Computed values

WMo₃S₄Se₄ in P3m1, neutral V_Mo (next to 6 Se), 36-atom simulation cell, with respect to the elemental phases by DFT-PBEsol (remark: doubtful: it includes the strain energy of another functional's geometry) -> formation enthalpy 4.96 eV
GaAlNP in P3m1, (11-20) surface, 7.0 Å film by DFT (LDA) (remark: doubtful: it includes the strain energy of another functional's geometry) -> surface formation energy 0.58 J m⁻²
Ge3Si in P1, Al substituting for Ge (site 1 of 9), 1 in 18 by DFT-r2SCAN -> lattice parameter a 3.979 Å, unit-cell parameter b 6.849 Å, length of lattice vector c 10.54 Å, mean dopant–neighbour distance over the 4 closest atoms 2.439 Å, change in average atomic volume 0.667 %
YZnPO in R-3m, (11-20) slab, 7.7-Å-thick slab by DFT-PBE (remark: doubtful: it includes the strain energy of another functional's geometry) -> surface formation energy 1.02 J m⁻²
Ta₃WS₈, two-dimensional (2D) nanosheet by DFT-PBE (remark: doubtful: the cell and its end members may not have kept one structure) -> enthalpy of mixing from the two-dimensional end members TaS₂ and WS₂ of the same structure type 8.055 meV per atom
SnPb2Se2Te in Immm, (100) surface, 8.7 Å film by DFT-r2SCAN -> valence band maximum below the vacuum level 4.20 eV
RhAl₃ in Pm-3m, (111) slab, 4.4-Å-thick slab by WC -> D(E) averaged from about 0.2 eV below to about 0.2 eV above E_F 0.355 states/eV per atom
MgSnSSe in R3m, (11-20) slab, 3.9-Å-thick slab by HSE06@PBE -> valence band maximum below the vacuum level 5.69 eV
TiSnS4 in Imma, (110) surface, 7.5 Å film by DFT-PBEsol -> valence band maximum below the vacuum level 6.10 eV
Si₄Ge₃C in P-43m, In_Si, 1 out of 16 by DFT-PBE -> D(E) averaged from about 0.4 eV below to about 0.4 eV above E_F 0.177 states/eV per atom
ordered Sn₀.₂₅Si₀.₇₅O₂ in P2 by PBE+D3 -> formation energy from the elements -2.33 eV per atom
ZrTi₂N₃ in Immm, Mn_Ti, x_Mn = 10% by DFT-r2SCAN -> D(E) averaged from about 0.4 eV below to about 0.4 eV above E_F 0.373 states/eV per atom, DOS spin polarization near E_F -4.59 %, net spin magnetisation per cell 4.518 μ_B, maximum site-projected spin moment 4.132 μ_B